Simulation summary

As on Ga's site near the interface of Al2O3 on As-terminated GaAs(001), 8.1 Å into the GaAs from interface 2, the lower As-terminated (001) face of GaAs against Al2O3, at a site bonded to 4 As by HSE06 (remark: one site in one model) => total spin moment in charge state 0 0.00 μ_B, d$_{min}$ of the As atom (bond to As, q = 0) 2.540 Å, net atomic charge on the As atom from IAO population analysis, charge state 0 0.17 e
an O vacancy with 2 N in place of 2 O beside it near the interface of amorphous SiO2 on amorphous InGaZnO4, 6.4 Å into the amorphous InGaZnO4 from interface 1 by HSE06 (remark: one site in one model) => total spin moment in charge state +3 1 μ_B, maximum Hirshfeld spin moment on a single atom (N), charge state +3 0.64 μ_B
H_i near the Al$_2$SiO$_5$/GaN(0001) interface, z = 5.1 Å into the GaN from interface 2, GaN N face (000-1) against Al$_2$SiO$_5$, coordination 1 N (q = +1) and 3 Ga (q = -1) by HSE06 (remark: one site in one model) => total spin moment in charge state -1 0.00 μ_B, length of the shortest bond formed by the H atom, with Ga, charge state -1 1.787 Å, net atomic charge on the H atom from IAO population analysis, charge state -1 -0.24 e
interstitial H near the interface of orthorhombic HfO2(100) on amorphous Al2O3, 0.2 Å into the amorphous Al2O3 from interface 1, bonded to 1 O at charge +1, bonded to 2 Al at charge -1 by HSE06 (remark: one site in one model; the H stays a proton, with its electrons on the stack's own atoms) => total spin moment in charge state 0 1 μ_B, length of the shortest bond formed by the H atom, with O, charge state 0 0.992 Å, net atomic charge on the H atom from IAO population analysis, charge state 0 0.38 e, maximum Hirshfeld spin moment on a single atom (Hf), charge state 0 0.34 μ_B
O vacancy with added NH near the interface of SiO2 on Si(001) (model 2), within non-crystalline SiO$_2$, 5.2 Å from interface no. 1 by HSE06 (remark: one site in one model) => total spin moment in charge state 0 0.00 μ_B
Si vacancy with added 2 H near the interface of pseudomorphic Si0.5Ge0.5 on Si(001), in the silicon, 3.4 Å away from interface 1 by HSE06 (remark: one site in one model) => total spin moment in charge state 0 0.00 μ_B
Si dangling bond (backed by two C and one N) with B substituted for the Si, near the interface of nitrided SiO2 on 4H-SiC(11-20), interface 1, depth 0.7 Å on the 4H-SiC side by HSE06 (remark: one site in one model) => total spin moment in charge state -1 1 μ_B, length of the shortest bond formed by the B atom, with N, charge state -1 1.550 Å, net atomic charge on the B atom from IAO population analysis, charge state -1 0.04 e, maximum Hirshfeld spin moment on a single atom (B), charge state -1 0.27 μ_B
an N vacancy near the interface of SiO2 on Si3N4 (model 2), 1.2 Å into the amorphous Si3N4 from interface 2, at a site bonded to 3 Si by HSE06 (remark: one site in one model) => total spin moment in charge state 0 1 μ_B, R$_{min}$(Si-Si) across the vacancy (charge 0) 2.36 Å, maximum Hirshfeld spin moment on a single atom (Si), charge state 0 0.47 μ_B
oxygen vacancy (V_O) in the vicinity of the Si$_2$N$_2$O/Si(001) interface, z = 2.3 Å into a-Si$_2$N$_2$O (z = 0 at interface 1), bonding neighbors: 2 Si by HSE06 (remark: one site in one model) => total spin moment in charge state 0 0.00 μ_B, R$_{min}$(Si-Si) across the vacancy (charge 0) 2.48 Å
interstitial oxygen near the interface between HfSiO$_4$ and Si(001), 0.5 Å into the Si from interface 2, the lower (001) face of Si against HfSiO4, bonded to 2 Si at charge 0 by HSE06 (remark: one site in one model) => total spin moment in charge state 0 0.00 μ_B, length of the shortest bond formed by the O atom, with Si, charge state 0 1.620 Å, net atomic charge on the O atom from IAO population analysis, charge state 0 -0.89 e
an As vacancy near the interface of Al2O3 on As-terminated In0.5Ga0.5As(001), 6.8 Å into the In0.5Ga0.5As from interface 1, the upper As-terminated (001) face of In0.5Ga0.5As against Al2O3, at a site bonded to 2 Ga + 2 In by HSE06 (remark: one site in one model) => total spin moment in charge state -2 1 μ_B, smallest Ga-In spacing across the vacancy for defect charge -2 2.73 Å, maximum Hirshfeld spin moment on a single atom (Ga), charge state -2 0.19 μ_B
hydrogen interstitial (H_i) in the vicinity of the bixbyite In$_2$O$_3$(001)–amorphous Al$_2$O$_3$ interface, 2.6 Å into the bixbyite In2O3 from interface 2, bonded to 1 O at charge +1, bonded to 1 Al + 1 In at charge -1 by HSE06 (remark: one site in one model; its depth differs with its charge) => total spin moment in charge state -1 0.00 μ_B, length of the shortest bond formed by the H atom, with Al, charge state -1 1.791 Å, net atomic charge on the H atom from IAO population analysis, charge state -1 -0.23 e
an N vacancy with added F near the interface of Si3N4 on the polar faces of GaN, 5.1 Å into the amorphous Si3N4 from interface 1, the Ga face, (0001), of GaN against Si3N4 by HSE06 (remark: one site in one model) => total spin moment in charge state +1 1 μ_B, length of the shortest bond formed by the F atom, with Si, charge state +1 1.614 Å, net atomic charge on the F atom from IAO population analysis, charge state +1 -0.54 e, maximum Hirshfeld spin moment on a single atom (Si), charge state +1 0.36 μ_B
Se vacancy plus one O atom near the interface of amorphous Al$_2$O$_3$ on monolayer WSe$_2$, 1.6 Å from interface 1 in monolayer WSe$_2$ by HSE06+D3(BJ) (remark: one site in one model) => total spin moment in charge state 0 0.00 μ_B, length of the shortest bond formed by the O atom, with W, charge state 0 2.063 Å, net atomic charge on the O atom from IAO population analysis, charge state 0 -0.69 e
a Si vacancy near the interface of SiO2 on Si0.75Ge0.25(110) strained to Si, 0.8 Å into the Si0.75Ge0.25 from interface 1, at a site bonded to 1 O + 3 Si by HSE06 (remark: one site in one model) => total spin moment in charge state +2 0.00 μ_B, smallest O-Si spacing across the vacancy for defect charge +2 1.63 Å
(V_N + H) near the interface of Al$_{0.25}$Ga$_{0.75}$N(0001) with overlying Al$_2$O$_3$, in the Al$_{0.25}$Ga$_{0.75}$N, 1.5 Å away from interface 1 with Al$_2$O$_3$, gallium face (0001) by HSE06 (remark: one site in one model; the passivant doesn't stay bonded at the defect; its depth differs with its charge) => total spin moment in charge state +4 0.00 μ_B, length of the shortest bond formed by the H atom, with O, charge state +4 0.994 Å, net atomic charge on the H atom from IAO population analysis, charge state +4 0.37 e